We ran r2SCAN+rVV10 on a (001) slab of La3Co in Pnma (6.5 Å film) and found that its electron work function is 2.64 eV.
We ran HISS on PtAu5Sn6Sb6 in P1 (far pair) (remark: doubtful: it includes the strain energy of another functional's geometry) and found that its pair association energy (negative favors association) is -0.025 eV.
When a neutral O interstitial defect (O(i)) in La2Pd4InGe3 in P-4m2 (30-atom cell, from the pure elements) is calculated with TM (remark: doubtful: it includes the strain energy of another functional's geometry), the formation enthalpy is -2.68 eV.
We ran DFT (r2SCAN) on ZrSc2RhCu2Al3 in Amm2 and found that its average volume per atom is 16.8 Å3/atom.
When a (010) slab of Sc2CoSi2 in C2/m (3.9 Å film) is calculated with DFT (r2SCAN), the nearest-neighbor distance averaged over all atoms is 2.395 Å, the slab thickness between the outermost nuclei is 2.548 Å and the shortest nearest-neighbor distance is 2.234 Å.
We ran HSE03 on a (001) slab of Ta2Mn in I4/mmm (14.5 Å film) (remark: doubtful: it includes the strain energy of another functional's geometry) and found that its surface energy σ is 3.36 J/m^2.
We ran DFT (r2SCAN) on VGe2O6 in C2/c and found that its calculated band gap Eg is 0.63 eV.
We ran DFT (r2SCAN) on a N-on-S substitution (N(S)) (site 1 of 6) in MgCd2S3 in P3m1 (1 in 18) and found that its a is 4.076 Å, its unit-cell edge length c is 19.88 Å, its mean distance between the dopant and its 4 nearest neighbours is 2.104 Å and its volumetric strain based on volume per atom is -2.871 %.